gaseous Ru((CH3)3CNH)F4 by PBE0-D3(BJ)//ωB97X-D3(BJ) → energy of the quartet relative to the doublet 25.7 kJ/mol